When orthorhombic ZnPdScMg (Imm2) is calculated with HSE06 hybrid DFT (remark: doubtful: it includes the strain energy of another functional's geometry), the energy of mixing from Sc2PdZn and Mg2PdZn in the Fm-3m structure is -18.81 meV/atom.